{"compound": "AlN", "system": "Zr_Al-N_i associate, +1 charge state, slightly distorted from Cs to C1 symmetry", "method": "PBEsol at r2SCAN's lattice", "remark": "the structure changed as it relaxed", "N–N bond length at the defect [Å]": 1.356}